{"formula": "an O dangling bond (backed by one Si) with added OH near the interface of SiO2 on Si0.75Ge0.25(001) strained to Si", "case": "5.4 Å into the amorphous SiO2 from interface 1", "xc": "HSE06 hybrid DFT", "remark": "one site in one model; the site was built around H, so may be tight; a lower structure may be missing; not checked against measurements", "OH binding energy (positive = bound), free-radical reference, Fermi level at the top of the Si0.75Ge0.25 valence band [eV]": 1.75, "binding energy (positive if bound) relative to a free OH radical, Fermi level at mid-gap of Si0.75Ge0.25 [eV]": 1.30, "binding energy (positive if bound) relative to a free OH radical, Fermi level at the CBM of Si0.75Ge0.25 [eV]": 0.84}